{"compound": "amorphous indium gallium zinc oxide with an atomic ratio of In:Ga:Zn = 2:1:2", "system": "O vacancy (charge +1; the missing O was bonded to 2 Ga and 1 Zn; nearest metals Ga at 1.7 Å, Zn at 2.0 Å, Ga at 2.3 Å, Zn at 3.0 Å and In at 3.1 Å)", "method": "HSE06 on r2SCAN geometries", "remark": "not checked against measurements; a learned potential made the glass; it may ionize in a larger cell; this form is never the stable one in HSE06", "rms width of the whole ESR spectrum from In, Ga and H hyperfine coupling [mT]": 92.2, "rms width of the whole ESR spectrum from In, Ga and H hyperfine coupling with the dominant nucleus omitted [mT]": 27.9, "spin participation ratio (as a fraction of a cell of about 160 atoms)": 0.038}
{"compound": "amorphous indium gallium zinc oxide with an atomic ratio of In:Ga:Zn = 2:1:1", "system": "O atom (of a hydroxyl; neighbours In at 2.16 Å (which has 5 O), In at 2.22 Å (6 O); H at 0.980 Å; 0.98 Å from the defect) at interstitial H (charge +1; as a hydroxyl; nearest metals Zn at 2.5 Å, In at 2.6 Å, In at 2.7 Å, In at 2.9 Å and In at 3.2 Å)", "method": "HSE06 on r2SCAN geometries", "remark": "such values missed their lab check; a learned potential made the glass", "¹⁷O QCC (C_Q) [MHz]": -5.51, "asymmetry parameter of the nuclear quadrupole interaction": 0.39}
{"compound": "ligand redistribution Rh(CH₂CHCH₂)₃(g) + Al(C₂H₅)₃(g) → Rh(CH₂CHCH₂)₂(C₂H₅)(g) + Al(CH₂CHCH₂)(C₂H₅)₂(g)", "method": "ωB97M-V on a saddle from the learned potential OrbMol-v2", "remark": "not checked against measurements; DFT didn't confirm this saddle", "electronic energy of the transition state for step 2 of 2 on the singlet pathway relative to the separated reactants [kJ mol⁻¹]": 29.9}
{"compound": "Ge(100)-(2×1), with one H on each dimer atom", "system": "reaction Ge2H6 → GeH3* + GeH3*, 1.28 nm² cell, gas at 10 Pa", "method": "transition-state theory on r2SCAN+rVV10", "remark": "this method missed its lab check on sticking probabilities; with estimated vibrations", "log10 of the net rate per site in s⁻¹ at 150 °C, ignoring competing reactions": -25.5, "log10 of the net rate per site in s⁻¹ at 250 °C, ignoring competing reactions": -20.5, "log10 of the net rate per site in s⁻¹ at 350 °C, ignoring competing reactions": -17.1, "log10 of the net rate per site in s⁻¹ at 450 °C, ignoring competing reactions": -14.6}
{"compound": "H-covered Ni(110) at a coverage of 11.8 H atoms/nm², starting from the clean surface", "system": "reaction 1/2 H2(g) → H(surface), 0.68 nm² surface cell", "method": "rev-vdW-DF2//r2SCAN+rVV10", "remark": "r2SCAN+rVV10 missed its lab check; its electronic state is in doubt", "coverage-averaged reaction energy, 0 → this coverage [eV]": -0.43, "mean energy of reaction for raising the coverage from 8.8 per nm² to this value [eV]": -0.48}
{"compound": "HfTe₃", "space_group": "P2₁/m", "system": "r²SCAN meta-GGA geometry, axes labelled c, a, b from longest to shortest", "method": "r2SCAN + Boltzmann transport with a constant mean free path", "remark": "this method missed its lab check; without dispersion, so weakly bound layers or chains may lie too far apart; so anisotropic that a polycrystal's value can lie far from the mean; numerically unsure, as it hardly conducts in one direction", "effective carrier density derived from the magnitude of the averaged Hall coefficient at 295 K [×10²² cm⁻³]": 0.401}
{"compound": "MoSi₂", "space_group": "I4/mmm", "system": "Ag dissolved, chemical potentials bounded by the elemental phases or spontaneous vacancy formation, competing compounds not considered", "method": "r2SCAN meta-GGA", "remark": "this method missed its lab check; may not be converged with the cell's size; this route is in doubt", "activation energy for Mo-vacancy-mediated diffusion at equilibrium under Mo-rich conditions, referenced to the most stable site [eV]": 12.29, "Mo-rich equilibrium activation enthalpy of diffusion via V_Si, with its most stable site as the zero of energy [eV]": 2.80, "Si-rich equilibrium activation enthalpy of diffusion via V_Mo, with its most stable site as the zero of energy [eV]": 8.76, "activation energy for Si-vacancy-mediated diffusion at equilibrium under Si-rich conditions, referenced to the most stable site [eV]": 3.50}
{"compound": "4H-SiC", "system": "Sb_C, 4H polytype, C(h) site, neutral charge state, 1 unpaired electron, defect concentration 1×10²⁰ cm⁻³, directionally averaged", "method": "HSE06 (partly with r2SCAN force constants) + T-matrix and Boltzmann transport", "remark": "the same calculation in r2SCAN missed its lab check; leaves out scattering by the defect's spin or reorientation; from a small supercell, whose images affect the defect strongly", "k_L (T = 300 K, boundary scattering length 20 nm) [W/mK]": 24.6, "k_L (T = 300 K, boundary scattering length 100 nm) [W/mK]": 50.5, "k_L (T = 300 K, boundary scattering length 1000 nm) [W/mK]": 79.6}